DFT results

1. 2H-WSe2 (P63/mmc) with Ta on 3.12% of the W sites (5.0×10²⁰ cm⁻³), bulk layered crystal, periodic array of neutral dopants, at the undoped r2SCAN+rVV10 lattice, no spin-orbit coupling: LAK on r2SCAN+rVV10 geometries (remark: not checked against measurements) free holes per dopant 1
2. 2H-MoS2 (P63/mmc) doped on the S site to P/(P + S) = 6.25% (2.3×10²¹ cm⁻³), layered bulk, periodic dopants (q = 0), undoped r2SCAN+rVV10 cell, w/o SOC: TASK on r2SCAN+rVV10 geometries (remark: not checked against measurements) free holes per dopant 1
3. 2H-WS2 (P63/mmc) doped on the S site to As/(As + S) = 6.25% (2.3×10²¹ cm⁻³), layered bulk, periodic dopants (q = 0), undoped r2SCAN+rVV10 cell, w/o SOC: HSE06 on r2SCAN+rVV10 geometries (remark: not checked against measurements) free holes per dopant 1, calculated E_C − E_V of the undoped host 1.576 eV
4. c-Ge (Fd-3m) at a substitutional Tl doping level of 6.8×10²⁰ cm⁻³ (atomic fraction 1.56%), neutral dopants on a regular lattice, r2SCAN cell of the dopant-free crystal, SOC off, L valley used for the CBM: TASK on r2SCAN geometries (remark: not checked against measurements) free holes per dopant 1
5. GaN (P63mc) with Mg on 2.08% of the Ga sites (9.2×10²⁰ cm⁻³), periodic array of neutral dopants, at the undoped r2SCAN lattice, no spin-orbit coupling: HSE06 on r2SCAN geometries (remark: not checked against measurements) free holes per dopant 1, calculated E_C − E_V of the undoped host 3.197 eV
6. 3C-SiC:Al (F-43m, 0.926% of Si sites, [Al] = 4.5×10²⁰ cm⁻³), neutral dopants on a regular lattice, r2SCAN cell of the dopant-free crystal, SOC off: r2SCAN meta-GGA (remark: not checked against measurements) free holes per dopant 1
7. Nb-substituted 2H-WSe2 (P63/mmc, 4.17% of W replaced, N_Nb = 6.7×10²⁰ cm⁻³), layered bulk, periodic dopants (q = 0), undoped r2SCAN+rVV10 cell, w/o SOC: r2SCAN on r2SCAN+rVV10 geometries (remark: not checked against measurements) free holes per dopant 1
8. F-43m SiGe host with aluminum incorporated at 3.7% of the germanium lattice positions (8.7×10²⁰ cm⁻³), ordered alloy, periodically repeated neutral dopants, lattice constants fixed at the undoped r2SCAN values, no SOC: HSE06 on r2SCAN geometries (remark: not checked against measurements) free holes per dopant 1, calculated E_C − E_V of the undoped host 1.100 eV